Simulation summary

compound & space group & case & lab value & method & remark & result \\
\hline
CuCo2Ru & I-4m2, tetragonal & (1 0 0)-oriented surface, 7.0 Å thick layer & - & rMS-RPBEl & - & calculated band gap Eg 0.00 eV \\
Pt2TiTa2Se10 & Cm, monoclinic & two-dimensional crystal, layer count 1 & - & HSE06+D3(BJ) & - & vacuum work function 5.24 eV \\
K2MgGeS4 & C2 & - & - & DFT-PBEsol & - & G_VRH 10.59 GPa; VRH-averaged elastic modulus E 28.14 GPa; polycrystalline Poisson's ratio ν (Hill average) 0.328; polycrystalline longitudinal sound velocity 4.114 km s⁻¹; isotropic aggregate VS 2.081 km s⁻¹ \\
Ba5CaMg4 & P4/mmm & - & - & BEEF-vdW & - & near-Fermi-level density of states (DOS, window half-width ≈ 0.4 eV) 1.122 states/eV per atom \\
Pd2Pt4Mg2B & - & film with its surfaces parallel to the (101) planes, thickness ≈ 9 Å, indexed as {111} in the underlying cubic cell, Cd substituted for the outermost Mg & - & DFT-r2SCAN & - & vacuum work function 5.03 eV \\
Al2Pd8Sb & C2/m, monoclinic & (1 0 0)-oriented surface, 19.8 Å thick layer & - & HSE03 & - & near-Fermi-level density of states (DOS, window half-width ≈ 0.2 eV) 0.346 states/eV per atom \\
ordered TaWS3.5Te0.5 & P1, triclinic & neutral tungsten monovacancy (5-fold site), 24 atoms per supercell, pure elements as reference & - & DFT-r2SCAN & doubtful: it includes the strain energy of another functional's geometry & formation energy 3.44 eV \\
CeMg2Si2 & P4/mmm, tetragonal & strontium-for-cerium substitution, x_Sr = 16.7% & - & DFT-PBEsol & doubtful: the average over energy may be far from the value at the Fermi level itself, and can even change the other way & near-Fermi-level density of states (DOS, window half-width ≈ 0.4 eV) 1.488 states/eV per atom \\
In2Ag3Au4 & C2/m, monoclinic & (0 0 1)-oriented surface, 8.4 Å thick layer & - & TM & - & near-Fermi-level density of states (DOS, window half-width ≈ 0.2 eV) 0.382 states/eV per atom \\
Ni2Fe3Mn & P4mm, tetragonal & - & - & DFT-r2SCAN & doubtful: it relaxed to a cell whose proportions differ from the given one's by over 8% & near-Fermi-level density of states (DOS, window half-width ≈ 0.4 eV) 0.746 states/eV per atom; near-EF spin polarization -64.28 %; c11 183.4 GPa; c12 178.9 GPa; c13 147.8 GPa; c33 142.9 GPa \\
NiRuSrO6 & P312, trigonal & manganese-for-ruthenium substitution, x_Mn = 25% & - & DFT-r2SCAN & - & near-Fermi-level density of states (DOS, window half-width ≈ 0.4 eV) 0.313 states/eV per atom; near-EF spin polarization 88.26 %; net spin magnetic moment per cell 7 μB; maximum local spin moment 2.157 μB \\
In7As2Sb5 & P1, triclinic & neutral arsenic-on-antimony antisite defect (site 3 of 5), 42 atoms per supercell, pure elements as reference & - & DFT-PBEsol & - & formation energy -0.18 eV \\
InBSb2 & P3m1, trigonal & (11-20)-oriented surface, 4.0 Å thick layer & - & DFT-r2SCAN & - & electron affinity 4.22 eV \\
L21 AlTiZr2 & - & yttrium-for-zirconium substitution, site fraction 1/16 & - & DFT-r2SCAN & - & unit-cell parameter a 6.885 Å; doped-site bond distance d_avg, averaged over the 8 nearest neighbours 3.056 Å; ΔV_atom/V_atom 1.199 % \\
ordered CdS0.2Se0.2Te0.6 & Cm, monoclinic & - & - & DFT-HSE06 & - & unit-cell parameter a 23.37 Å; cell length b 4.482 Å; lattice parameter c 6.310 Å; density 5.510 g cm⁻³; average nearest-neighbour interatomic distance 2.691 Å; β angle of the conventional unit cell 105.6 deg \\
pyrite palladium pernitride & Pa-3, cubic & - & - & vdW-DF-C09 & doubtful: it includes the strain energy of another functional's geometry & formation enthalpy 0.05 eV/atom \\
CdO (cadmium(II) oxide) & P6_3/m, hexagonal & - & CdO (phase not stated): smallest direct gap 2.28 eV (100 K, thermoreflectance) & DFT-HSE06 & - & calculated smallest valence-to-conduction band gap at the same k-point 1.486 eV \\
Cu3NiCo & - & film with its surfaces parallel to the (11-20) planes, approx. thickness 7 Å, Ru instead of the outermost Co & - & DFT-HSE06 & - & near-Fermi-level density of states (DOS, window half-width ≈ 0.2 eV) 0.269 states/eV per atom; near-EF spin polarization 0.55 %; maximum local spin moment 2.204 μB \\
ScGeTe & - & film with its surfaces parallel to the (100) planes, thickness: approx. 10 Å, indexing: ordered cell, substitution: Se for outermost Te & - & DFT-HSE06 & - & vacuum work function 4.12 eV \\
AgFe2S3 & Cmce, orthorhombic & - & - & PBEsol+DMFT & - & largest screened d-shell local moment in the paramagnetic phase 0.748 μB; instantaneous d-shell moment (maximum over sites) 1.990 μB \\
InAu12Mg3 & P4/mmm, tetragonal & - & - & DFT-PBEsol & - & near-Fermi-level density of states (DOS, window half-width ≈ 0.4 eV) 0.327 states/eV per atom \\
delta-SnAu & P6_3/mmc, hexagonal & beryllium-for-gold substitution, site fraction 1/16 & - & DFT-r2SCAN & - & near-Fermi-level density of states (DOS, window half-width ≈ 0.4 eV) 0.330 states/eV per atom \\
AlAg2Y & Fm-3m, cubic & (1 1 0)-oriented surface, 7.1 Å thick layer & - & HISS & - & calculated band gap Eg 0.00 eV \\
Y3AlN & Cmcm & neutral Y vacancy (15-fold site), 30-atom cell, from the pure elements & - & DFT-HSE06 & doubtful: it includes the strain energy of another functional's geometry & formation energy 2.86 eV \\